amorphous SiO2 with 4.1 OH per nm², reaction O-H* + O-Hf(MeCp)2(OMe)* → (O)2Hf(MeCp)2* + MeOH (later ligand exchange; following O-H* + Hf(MeCp)2Me(OMe) → O-Hf(MeCp)2(OMe)* + CH4; the grafted Hf is bonded to one O of the surface), 1.45 nm² cell by r2SCAN+rVV10 (remark: one patch of a glass that a learned potential made) → H-O distance at the transition state (a bond that the reaction forms) 1.24 Å, Hf-O distance at the transition state (a bond that the reaction forms) 2.55 Å, O-H distance at the transition state (a bond that the reaction breaks) 1.14 Å, Hf-O distance at the transition state (a bond that the reaction breaks) 2.15 Å, lower bound on the transition state's imaginary frequency 112 cm-1